CoNi5Cu4 in P4/mmm, (110) facet, 7.0-Å-thick slab
functional: r2SCAN
density of electronic states g(E) within roughly 0.2 eV on either side of the Fermi level: 0.950 states/eV per atom
spin polarization ratio near the Fermi energy: -69.24 %
highest spin moment of any atom: 2.131 Bohr magnetons

SnSeTe in C2/m
functional: v2-sregTM
density of electronic states g(E) within roughly 0.2 eV on either side of the Fermi level: 0.382 states/eV per atom

HfPdCu in P4/mmm, (110) surface, 9.5 Å film
functional: vdW-DF-C09
density of electronic states g(E) within roughly 0.2 eV on either side of the Fermi level: 0.534 states/eV per atom

TaMn in Pm-3m, (110) facet, 6.4-Å-thick slab
functional: r²SCAN+rVV10
density of electronic states g(E) within roughly 0.2 eV on either side of the Fermi level: 0.740 states/eV per atom
spin polarization ratio near the Fermi energy: -37.74 %
highest spin moment of any atom: 2.709 Bohr magnetons

Ir2CuZn in P4mm, (110) facet, 7.7-Å-thick slab
functional: PBEsol
density of electronic states g(E) within roughly 0.2 eV on either side of the Fermi level: 0.727 states/eV per atom

WC-type HfS, (11-20) facet, 6.7-Å-thick slab
functional: PBEsol
density of electronic states g(E) within roughly 0.2 eV on either side of the Fermi level: 0.862 states/eV per atom

InBiO2, (10-10) film, about 9 Å thick (on the ordered crystal's own axes), with As for the outermost Bi
functional: HISS+SOC
density of electronic states g(E) within roughly 0.2 eV on either side of the Fermi level: 0.127 states/eV per atom

Ti2Rh in I4/mmm, (110) facet, 4.3-Å-thick slab
functional: HSE06
density of electronic states g(E) within roughly 0.2 eV on either side of the Fermi level: 0.866 states/eV per atom